Within PET-OMAD-S (machine-learned potential), Al4CuAu (I422) (remark: without LO-TO splitting) is found to have a highest Γ-point phonon frequency of 298 cm-1.

NiFe3B2 (Fmm2) was studied in PET-OMat-S (machine-learned potential) (remark: without LO-TO splitting), where its highest Γ-point phonon frequency equals 523 cm-1.

Within PET-OMat-S (machine-learned potential), Fe3Mn2 (Immm) (remark: without LO-TO splitting) is found to have a highest Γ-point phonon frequency of 260 cm-1.

Within PET-OMat-S (machine-learned potential), TiZrGe2Si2 (F222) (remark: without LO-TO splitting) is found to have a highest Γ-point phonon frequency of 306 cm-1.

Within PET-OMat-S (machine-learned potential), MnHgTe2 (R3m) (remark: not the ground state; without LO-TO splitting) is found to have a highest Γ-point phonon frequency of 174 cm-1.

FeCrSb2 (P-3m1) was studied in PET-OMat-S (machine-learned potential) (remark: without LO-TO splitting), where its highest Γ-point phonon frequency equals 226 cm-1.

WZrN2O2 (Pc) was studied in PET-MAD-S 1.6 (machine-learned potential) (remark: without LO-TO splitting), where its highest Γ-point phonon frequency equals 834 cm-1.

Bi2Sb2S3Te3 (Cm) was studied in PET-OMAD-S+D3(BJ) (machine-learned potential) (remark: without LO-TO splitting), where its highest Γ-point phonon frequency equals 249 cm-1.

Within PET-OMat-S (machine-learned potential), Al4TaTi (P2/m) (remark: without LO-TO splitting) is found to have a highest Γ-point phonon frequency of 349 cm-1.

InScN2 (I41/amd) was studied in PET-MAD-S 1.6 (machine-learned potential) (remark: without LO-TO splitting), where its highest Γ-point phonon frequency equals 507 cm-1.

NiMnTe2 (R-3m) was studied in SevenNet-l3i5 (machine-learned potential) (remark: without LO-TO splitting), where its highest Γ-point phonon frequency equals 209 cm-1.

Within optB86b-vdW, C (R-3m) (remark: without LO-TO splitting) is found to have a highest Γ-point phonon frequency of 1563 cm-1. In the lab, C (diamond, Fd-3m) shows a highest zone-centre phonon of 1332 cm⁻¹ (single crystal, Raman).